{"compound": "rutile NiF2", "space_group": "P42/mnm", "method": "r²SCAN", "hole conductivity effective mass (directional harmonic mean) [m0]": 6.107, "G_VRH [GPa]": 42.68, "isotropic Young's modulus in the Voigt–Reuss–Hill (VRH) scheme [GPa]": 115.4, "highest spin moment of any atom [μ_B]": 1.739, "Poisson's ratio (Hill)": 0.352, "measured": "shear modulus 45.9 GPa (rutile, 300 K, Hill average from single-crystal elastic constants, ultrasonic pulse), ordered moment 2 μB (rutile, for Ni), Poisson's ratio 0.331 (rutile, 300 K, Hill average from single-crystal elastic constants, ultrasonic pulse)"}
{"compound": "AlB5N6", "space_group": "P-62m", "system": "+1.5% uniaxial strain along [1-100]", "method": "r²SCAN", "hole conductivity effective mass (directional harmonic mean) [m0]": 1.068}